DFT results

According to HSE06, a defect pair of interstitial Li and a substitutional In impurity at the Hf site in monoclinic HfO2 in P21/c, no. 14 (charge -1, spin 1/2, about C1 symmetry, nucleus: O with 4 Hf at 2.12 to 2.28 Å, 2.14 Å from the atom with the most spin) (remark: this charge is never the stable one) has a smallest-magnitude principal value of the ¹⁷O hyperfine tensor of 5.03 MHz, a ¹⁷O A-tensor eigenvalue of intermediate magnitude of 7.25 MHz, a ¹⁷O HFC principal value A_ii (greatest in magnitude) of -14.4 MHz and an A_iso^core(¹⁷O) of 3.51 MHz.
According to RPBE at r²SCAN's lattice, a defect pair of interstitial Li and a substitutional Cu impurity at the Ga site in zinc blende GaAs in F-43m, no. 216 (charge -1, C3v symmetry, local vibrational mode: the highest of 2, mainly a stretch of Cu-Li) has a harmonic wavenumber for a supercell of 64 lattice sites with single-k-point sampling of 378 cm^-1.
According to LDA, (N, F) co-doped BaZrO3 perovskite (1 N and 1 F on O sites per 8 f.u.) (lowest-energy configuration found, zero stress, Pmm2, pseudocubic axes a ≤ b ≤ c, single domain at 0 K, clamped strain) (remark: the same calculation in r2SCAN+rVV10 missed its lab check; its symmetry isn't settled) has an orientationally averaged static dielectric constant of 45.3, a static κ along the a axis of 45.4, a b-axis static dielectric constant of 42.1 and a c-axis static dielectric constant of 48.4.
At the transition-state theory with Eckart tunneling on ωB97M-V//ωB97X-D3(BJ) level, the gas-phase protolysis WO(NH2)3F + NH3 → WO(NH2)4 + HF (remark: this method missed its lab check on rates) shows a log10 of the ratio of reaction rate to collision rate at 100 °C in the high-pressure limit of -16.8, a log10 of the ratio of reaction rate to collision rate at 200 °C in the high-pressure limit of -13.5, a log10 of the ratio of reaction rate to collision rate at 300 °C in the high-pressure limit of -11.7 and a log10 of the ratio of reaction rate to collision rate at 400 °C in the high-pressure limit of -10.5.